DFT results

crystal; space group; system; theory; remark; result
(103) CaIr₂Al₂ surface; I4/mmm, #139; -; r2SCAN; -; work function φ 3.90 eV
V3Te; Pm-3n; -; r2SCAN; -; "elongation of the equilibrium crystal shape 1; flatness of the equilibrium crystal shape 1; dominant facet family's share of the equilibrium crystal shape (ECS) area 47 %; ⟨γ⟩_Wulff 1.80 J m-2; formation energy of a 5 nm nanoparticle 0.014 eV atom⁻¹; Wadell sphericity of the Wulff polyhedron 0.97"
Ca3SbN; P63/mmc; (11-23) surface; r2SCAN; may be polar; surface energy 1.09 J m-2
Na₂₃Sb₇S₃₁; C2, #5; -; r2SCAN; -; net magnetization 0.00 Bohr magnetons per atom
CuAl₂PN₄; I-4, #82; -; r2SCAN; -; "mass density 4.29 g/cc; energy relative to the most stable decomposition products 63 meV atom⁻¹; cohesive energy of the solid 5.15 eV atom⁻¹"
Cd₂AlAsCl₄; I4₁/a, #88; -; r²SCAN+rVV10; -; calculated E_gap 2.11 eV
W3Ga; Pmna; -; r2SCAN; -; net magnetization 0.00 Bohr magnetons per atom
YCo₃GeB; P6/mmm, #191; -; r2SCAN; -; volume per atom 12.4 Å3/atom
tetragonal SiS₂; I-42d, #122; -; r²SCAN+rVV10, without spin-orbit coupling, over all directions; -; electron effective mass m* 0.49 mₑ
NaBiS₂; I4₁/amd, #141; V_Bi[0], in the bismuth-rich limit; r²SCAN+rVV10; -; E_f 3.30 eV
Ba₅Ru₂O₉Cl₂; P6₃/mmc, #194; -; r²SCAN+rVV10; -; bulk modulus B0 60 GPa
Cu₈HgCd₁₅In₇BS₃₂; P1, #1; -; r²SCANh; -; calculated E_gap 1.28 eV
(011) Ca₇Mn₈Si₁₇O₄₈ surface; P1, #1; -; r²SCAN+U; perhaps lowered by a distortion; surface energy 0.92 J m-2
(001) Ti(IO₃)₄ surface; P-1, #2; -; r²SCAN+rVV10; -; "EA (semi-local DFT) 5.18 eV; ionization potential (semilocal DFT) 7.95 eV"
Ti₃TcRh₂; P4/mmm, #123; -; r2SCAN; -; bulk modulus B0 210 GPa
Cr3Si-type Ta₃Si; -; V_Ta[0]; r2SCAN; -; change in net magnetic moment per vacancy 0.00 μB
Ho₂ScHfB₈; P6/mmm, #191; -; r2SCAN; -; E_f -0.84 eV atom⁻¹
FeRu₂Al₃; Cmmm, #65; -; r2SCAN; -; net magnetization 0.00 Bohr magnetons per atom
FrGaTe2; I4/mcm; -; r²SCAN+rVV10; -; E_f -0.81 eV atom⁻¹
BeInSiN3; Cc; -; r2SCAN; -; "mass density 5.23 g/cc; energy relative to the most stable decomposition products 62 meV atom⁻¹; cohesive energy of the solid 5.10 eV atom⁻¹"
CaLaGe3; Cmcm; -; a learned potential, on a structure that the potential relaxed and DFT didn't; -; "volume of the MLFF-optimized structure without DFT optimization 24.85 Å3/atom; formation energy from a machine-learning potential on its own relaxed structure without DFT relaxation -0.572 eV atom⁻¹; MLIP energy above competing phases (MLIP-relaxed structure, no DFT relaxation) 152 meV atom⁻¹"
W4Co2InSn; Cmcm; (010) surface, slab: large; RPBE; -; adsorption energy of atomic hydrogen at the GGA-RPBE level 0.07 eV
CuCrO₄; Pnma, #62; -; r²SCAN+rVV10; -; volume per atom 11.8 Å3/atom
BaPtAl₄Si₂; P4/mmm, #123; -; r2SCAN; -; "shear modulus of elasticity 62 GPa; Young's modulus 153 GPa"